Calculated properties

Calculations on SrTiV2O8 (C2/c) with r2SCAN meta-GGA yield an electron effective mass along the b axis of 0.79 mₑ, a m_e* at 2° from c of 1.2 mₑ and an effective electron mass at 2° to the a* axis of 8.5 mₑ.
With r2SCAN meta-GGA, we obtain for Mg2S8TiY3 (R-3m, No. 166) a m_e* in the ab plane of 1.2 mₑ and an electron effective mass along [001] of 0.79 mₑ.
Calculations on F8Hg2InK (P-1, No. 2) with r2SCAN meta-GGA yield an electron effective mass m_e* at 10° to [011] of 0.46 mₑ, an electron effective mass m_e* at 31° to [1−11] of 0.59 mₑ and an electron effective mass m_e* at 15° to [11−1] of 0.62 mₑ.
With r2SCAN meta-GGA, we obtain for Nb2O12SSi2 (Cc, No. 9) a m_e* at 19° from c of 5.1 mₑ, an effective electron mass at 19° to the a* axis of 6.5 mₑ and an electron effective mass along the b axis of 8.2 mₑ.
Calculations on CdCl4Co (C2/m, No. 12) with r2SCAN+U+rVV10 yield an electron effective mass along the b axis of 20 mₑ.
With r2SCAN meta-GGA, we obtain for BaIrO6Ti (P312, No. 149) a m_e* in the ab plane of 5.0 mₑ and an electron effective mass along [001] of 3.1 mₑ.
With r2SCAN meta-GGA, we obtain for CrNa2S4Sc (P2/m, No. 10) an electron effective mass along the b axis of 0.73 mₑ, an effective electron mass at 6° to the a* axis of 1.2 mₑ and a m_e* at 6° from c of 3.0 mₑ.
Calculations on Na3PuS6V2 (C2/m, No. 12) with r2SCAN meta-GGA yield an electron effective mass at 7° from the a axis of 10 mₑ, an electron effective mass along the b axis of 14 mₑ and a m_e* at 7° from the ab-plane normal of 39 mₑ.
With r2SCAN meta-GGA, we obtain for Ga5P3STe2 (Pmm2, No. 25) an electron effective mass along the b axis of 0.16 mₑ, an electron effective mass along [001] of 0.22 mₑ and an a-axis electron effective mass of 0.32 mₑ.
Calculations on AgCl6CrTl (C2, No. 5) with r2SCAN+U+rVV10 yield an electron effective mass m_e* at 16° to [101] of 7.8 mₑ, an electron effective mass along the b axis of 13 mₑ and an electron effective mass m_e* at 16° to [10−1] of 14 mₑ.
Calculations on holmium thiophosphate (HoPS4) (I4_1/acd, No. 142) with r2SCAN meta-GGA yield a m_e* in the ab plane of 1.8 mₑ and an electron effective mass along [001] of 1.4 mₑ.
With r2SCAN meta-GGA, we obtain for AgGeO(AsO4) (C2/c) an electron effective mass along the b axis of 0.29 mₑ, a m_e* at 5° from the ab-plane normal of 0.31 mₑ and an electron effective mass at 5° from the a axis of 0.37 mₑ.
Calculations on AmGdO8V2 (I-4m2, No. 119) with r2SCAN meta-GGA yield an electron effective mass along [001] of 24 mₑ.
Calculations on Li3Na5O14Ti5 (P1, No. 1) with r2SCAN meta-GGA yield an effective electron mass at 5° to the a* axis of 4.8 mₑ, an electron effective mass m_e* at 6° to [011] of 5.9 mₑ and an electron effective mass m_e* at 13° to [01−1] of 14 mₑ.
With r2SCAN meta-GGA, we obtain for BiF3IK (C2/m, No. 12) an electron effective mass along the b axis of 0.59 mₑ, a m_e* at 9° from the ab-plane normal of 2.2 mₑ and an electron effective mass at 9° from the a axis of 3.2 mₑ.
Calculations on NaPPdSe4 (I4/mcm, No. 140) with r2SCAN+rVV10 yield a m_e* in the ab plane of 0.91 mₑ and an electron effective mass along [001] of 0.23 mₑ.
With r2SCAN+rVV10, we obtain for AgBr6LiOs (P-31c, No. 163) a m_e* in the ab plane of 3.6 mₑ and an electron effective mass along [001] of 26 mₑ.
With r2SCAN+rVV10, we obtain for calcium selenogallate (CaGa2Se4) (Cccm, No. 66) an a-axis electron effective mass of 0.32 mₑ, an electron effective mass along [001] of 0.38 mₑ and an electron effective mass along the b axis of 0.46 mₑ.
With r2SCAN+U, we obtain for CoMg3O4 (Cmmm, No. 65) an electron effective mass along [001] of 6.8 mₑ and an a-axis electron effective mass of 47 mₑ.
With r2SCAN+rVV10, we obtain for CeP2Sr (R-3m, No. 166) a m_e* in the ab plane of 33 mₑ and an electron effective mass along [001] of 18 mₑ.
With r2SCAN meta-GGA, we obtain for O6RbTaW (Ima2, No. 46) an electron effective mass along [001] of 1.4 mₑ, an a-axis electron effective mass of 2.0 mₑ and an electron effective mass along the b axis of 3.6 mₑ.
Calculations on Gd3O6Sc (R-3, No. 148) with r2SCAN meta-GGA yield a m_e* in the ab plane of 0.97 mₑ and an electron effective mass along [001] of 0.82 mₑ.
With r2SCAN meta-GGA, we obtain for BiCd2O2(AsO4) (Cmc21) an electron effective mass along [001] of 0.54 mₑ, an electron effective mass along the b axis of 1.5 mₑ and an a-axis electron effective mass of 2.4 mₑ.
With r2SCAN meta-GGA, we obtain for B2Ga2O7Sr (Cmcm, No. 63) an electron effective mass along [001] of 0.39 mₑ, an a-axis electron effective mass of 0.45 mₑ and an electron effective mass along the b axis of 0.48 mₑ.